Simulation summary

HSE06 on r2SCAN geometries predicts that an O atom (bonded to 1 In, 1 Ga and 2 Zn; 3.96 Å from the defect) at interstitial H (charge +1; as a hydroxyl; nearest metals Ga at 2.3 Å, Ga at 2.7 Å, Zn at 2.7 Å, In at 2.8 Å and Zn at 3.0 Å) in amorphous InGaZnO4 generated with a cooling rate of 270 K/ps (remark: such values missed their lab check; a learned potential made the glass) has a ¹⁷O C_Q of -3.23 MHz.